First-principles data

Within TM, Hf3Ru4Ge (Pmmm, No. 47) is found to have a mean density of states in a window of roughly ±0.4 eV centred on E_F of 0.246 states/eV per atom.
An aluminum-for-indium substitution (site 1 of 2) in In3Te4 (R-3m, No. 166) (1/12 substitution) was studied in HSE12 (remark: doubtful), where its mean density of states in a window of roughly ±0.4 eV centred on E_F equals 0.187 states/eV per atom.
A neutral native barium interstitial in BaAu2GeSn (P4/nmm, No. 129) (30-atom simulation cell) was studied in HISS, where its mean density of states in a window of roughly ±0.4 eV centred on E_F equals 0.311 states/eV per atom.
Within GGA-PBEsol, a tungsten-for-bismuth substitution in Sc5Bi3S (P63/mcm, No. 193) (dopant: W, 5.56%) is found to have a mean density of states in a window of roughly ±0.4 eV centred on E_F of 0.738 states/eV per atom.
Sr2RuNiSi2 (P-4m2, No. 115) was studied in GGA-PBEsol, where its mean density of states in a window of roughly ±0.4 eV centred on E_F equals 0.544 states/eV per atom, its shear modulus (VRH average) equals 30.53 GPa, its modulus of elasticity (Hill average) equals 72.15 GPa, its second-order elastic constant C11 equals 123.9 GPa, its second-order elastic constant C12 equals 35.71 GPa and its second-order elastic constant C13 equals 20.61 GPa.
Within LDA, the neutral germanium vacancy (next to 1 Ge and 3 Si) in SnGe4Si9 (R3m, No. 160) (42-atom simulation cell) is found to have a mean density of states in a window of roughly ±0.4 eV centred on E_F of 0.154 states/eV per atom.
A selenium-for-arsenic substitution in InGaAsSb (P4mm, No. 99) (1/8 substitution) was studied in HSE, where its mean density of states in a window of roughly ±0.4 eV centred on E_F equals 0.304 states/eV per atom.
Within r²SCAN, a vanadium-for-manganese substitution in CrMnAs (P4/nmm, No. 129) (1/8 substitution) is found to have a mean density of states in a window of roughly ±0.4 eV centred on E_F of 0.651 states/eV per atom, a degree of spin polarisation around E_F of -6.85 %, a total spin moment per cell of 0.979 μ_B and a highest spin moment of any atom of 3.490 μ_B.
The neutral titanium vacancy (15-fold site) in Ti3AlC (Cmcm, No. 63) (30-atom simulation cell) was studied in GGA-PBEsol, where its mean density of states in a window of roughly ±0.4 eV centred on E_F equals 0.766 states/eV per atom.
A neutral Cu-on-Zn antisite (13-fold site) in Au2CuZn4 (R-3m) (28-atom cell) was studied in HISS (remark: doubtful), where its mean density of states in a window of roughly ±0.4 eV centred on E_F equals 0.192 states/eV per atom.
The neutral niobium vacancy in Ta7NbN4 (P3m1, No. 156) (48-atom simulation cell) was studied in r²SCAN, where its mean density of states in a window of roughly ±0.4 eV centred on E_F equals 0.418 states/eV per atom.
Within LDA, AuCuIn2Sn4 (P3m1) is found to have a mean density of states in a window of roughly ±0.4 eV centred on E_F of 0.462 states/eV per atom.